WSe2: monolayer WSe2 with 2 Nb added, and 1 Se and 2 W removed, structure 0db736 by PBEsol -> energy from the start -3.51 eV
Si: silicon with 1 C and 2 Si added, in charge state +2, structure a974c4 by PBEsol -> energy from the start -0.45 eV
InSe: monolayer InSe with 1 F and 2 O added, structure 7482e9 by PBEsol -> energy from the start -3.92 eV
GaN: GaN with 1 C and 3 F added, in charge state −1, structure 75c2be by r2SCAN -> energy from the start -2.48 eV
SiC: 4H-SiC with 1 B and 1 N added, and 1 C removed, structure ab6cea by PBEsol -> energy from the start -1.48 eV
HfO2: the (−111) surface of monoclinic HfO2 with 1 Cl, 1 O and 3 H added, structure c4ddad by PBEsol -> energy from the start -5.34 eV
Cu: the Cu(100) surface with 2 Cu and 1 Si added, structure 3d49b8 by PBEsol -> energy from the start -0.81 eV
TiN: the TiN(001) surface with 1 O and 2 H added, and 1 Ti removed, structure f1c886 by r2SCAN -> energy from the start -0.87 eV
SiO2: α-quartz with 1 C and 2 H added, in charge state +2, structure bafe29 by PBEsol -> energy from the start -3.71 eV
Ge: germanium with 2 O and 1 Si added, structure 1ca9a8 by PBEsol -> energy from the start 0.39 eV
MgO: MgO with 1 B, 1 O and 2 H added, and 2 Mg removed, in charge state −1, structure a627d6 by r2SCAN -> energy from the start -1.14 eV
Al2O3: α-Al2O3 with 1 C and 1 H added, and 1 Al and 2 O removed, in charge state +2, structure b4fa1c by PBEsol -> energy from the start -1.50 eV
ZrO2: monoclinic ZrO2 with 1 C added and 3 O removed, in charge state −1, structure 0b9bea by r2SCAN -> energy from the start -0.91 eV
MoSe2: monolayer MoSe2 with 1 F, 2 Mo, 1 O and 2 H added, structure 4ea026 by PBEsol -> energy from the start -0.92 eV
AlN: AlN with 1 C, 2 Sc and 1 H added, and 2 Al and 1 N removed, in charge state +1, structure 7bda07 by PBEsol -> energy from the start -0.42 eV